First-principles data

A Ta_Y center in hcp Y (space group P63/mmc) (1 in 36) was studied in r2SCAN+rVV10+SOC, where its mean density of states in a window of roughly ±0.4 eV centred on EF equals 1.551 states/eV per atom.